First-principles data

[GGA-PBEsol] LaAuSn (space group P63mc), r2SCAN structure (remark: its Fermi surface is small, so slight doping could change this greatly): mean Fermi velocity = 3.91 ×10⁵ m/s
[r2SCAN meta-GGA] monoclinic HfZrO4 (space group No. 7), H at an interstitial site, polar orthorhombic phase, Hf and Zr in alternate (001) planes, charge +1, C1 symmetry, local vibrational mode: the 2nd highest of 3, a bend or wag of H across its bond to O: share of the mode's kinetic energy (on the defect's H) = 0.91, share of the mode's kinetic energy (on an O 0.97 Å from the defect's H) = 0.05
[GGA-PBEsol] non-crystalline W65P35, melt-quench model (remark: a learned potential made the glass): density of states at the Fermi level = 0.56 states/(eV atom)
[HSE06 on r2SCAN+rVV10 geometries] La substituting for Hf paired with an O vacancy at the 180° domain wall on (100) in polar orthorhombic (Pca2₁) HfO2, with the tetragonal pattern reversed and the polar layers in register, charge +1, defect at (0, 0, 0) and (0.25, -0.25, 0.25) of the non-polar parent's cell, 3-fold O site, one defect per 51 Å² of wall (remark: not checked against measurements; the defect's form is only metastable; the wall slides freely from some places; uncorrected for its images' field, which can attract the wall): binding energy to the wall (positive if they attract) = 1.602 eV